B2 TiCo (Pm-3m) by DFT (PBEsol) (remark: doubtful) → volume 12.6 Å³ per atom